{"formula": "ordered Ti0.5Hf0.5C", "sg": "#186", "xc": "PET-OMat-S (machine-learned potential)", "lowest optical-branch frequency at the BZ center (negative for an imaginary mode) [1/cm]": 92.07}
{"formula": "Ag2CuSn", "sg": "#156", "case": "P = 5 GPa", "xc": "r²SCAN+rVV10", "remark": "doubtful", "average band velocity magnitude at E_F [10⁵ m/s]": 9.642}
{"formula": "TiTaRu2", "sg": "P4/mmm", "case": "-0.5% biaxial strain in the (001) plane", "xc": "DFT-r2SCAN", "a-axis length [Å]": 3.079, "unit-cell parameter c [Å]": 6.340, "crystal density [g/cc]": 11.90, "average nearest-neighbor distance [Å]": 2.677, "shortest bond length from Ru to its first coordination sphere [Å]": 2.659, "distance from Ru to its farthest first-shell neighbor [Å]": 3.287}
{"formula": "GaAl2BN4", "sg": "#8", "xc": "revPBE", "computed lowest direct bandgap [eV]": 3.108}
{"formula": "Zr3NbC4", "sg": "R-3m", "case": "+2.4% uniaxial strain along [1-100]", "xc": "vdW-DF-cx", "near-Fermi-level density of states (DOS, window half-width ≈ 0.2 eV) [states/eV per atom]": 0.276}
{"formula": "GeTiO4", "sg": "#65", "xc": "BLYP", "V/N [Å³ per atom]": 10.7}
{"formula": "MoSSe", "sg": "#164", "case": "uniaxially strained by +4.5% along [0001], zero transverse strain", "xc": "DFT (LDA)", "ΔE vs. the undeformed cell [meV/atom]": 3.713, "tension-positive uniaxial stress [GPa]": 1.492}
{"formula": "Fe2PtNi", "sg": "P4/mmm", "xc": "RPBE", "V/N [Å³ per atom]": 13.1}
{"formula": "TiVO4", "sg": "#65", "case": "-2.4% isotropic strain within the (100) plane", "xc": "DFT-r2SCAN", "net spin moment [Bohr magnetons per atom]": 0.17}
{"formula": "ordered Sn0.5Si1.5GeC", "sg": "#25", "case": "+0.8% isotropic strain within the (001) plane", "xc": "DFT-PBEsol", "computed band gap E_g [eV]": 0.00}
{"formula": "In2GaPAs2", "sg": "I-4m2", "xc": "PET-OMat-S+D3(BJ) (machine-learned potential)", "second-order elastic constant C44 [GPa]": 38.61, "ν_H": 0.298, "Vickers hardness H_V from an empirical formula [GPa]": 4.309, "longitudinal sound velocity v_l (polycrystalline) [km s⁻¹]": 4.379, "aggregate shear-wave velocity V_S [km s⁻¹]": 2.347, "Debye characteristic temperature from elastic data [K]": 264.6}
{"formula": "NiAs-type BaO", "case": "+0.5% isotropic strain within the (0001) plane", "experiment": "unstrained BaO (NaCl type, Fm-3m): smallest direct gap 3.98 eV (single crystal, 2 K, direct gap at X point)", "xc": "GW (G0W0@PBEsol)", "computed lowest direct bandgap [eV]": 3.737}
{"formula": "Rb2TeO3", "sg": "#12", "case": "-1% isotropic strain within the (010) plane", "xc": "PBE+D4", "computed band gap E_g [eV]": 3.52}
{"formula": "CuGaO2", "sg": "#160", "xc": "SevenNet-0 (machine-learned potential)", "remark": "doubtful: it includes the strain energy of another functional's geometry", "formation energy from the elements [eV per atom]": -1.09}
{"formula": "Ga2AlAs2Sb", "sg": "Cm", "xc": "HSE06@PBE", "computed band gap E_g [eV]": 0.70}
{"formula": "ordered AlAs0.8Sb0.2", "sg": "#160", "xc": "DFT-PBE", "crystal density [g/cc]": 3.722, "average nearest-neighbor distance [Å]": 2.499, "a-axis length [Å]": 4.124, "unit-cell parameter c [Å]": 50.57, "⟨d_NN⟩ (Al site, 4-fold coordination) [Å]": 2.528}